compound & system & functional & remark & interaction energy at a separation of 0.7 Å [eV] & interaction energy at a separation of 0.8 Å [eV] & interaction energy at a separation of 0.9 Å [eV] & interaction energy at a separation of 1 Å [eV] & interaction energy at a separation of 1.1 Å [eV] & interaction energy at a separation of 1.2 Å [eV] \\
\hline
isolated neutral Cu–Sn atom pair & lowest-energy electronic solution found, vs. two non-interacting atoms & scalar-relativistic Hartree-Fock & not checked against measurements & 670.3 & 412.4 & 261.4 & 166.3 & 103.0 & 64.35 \\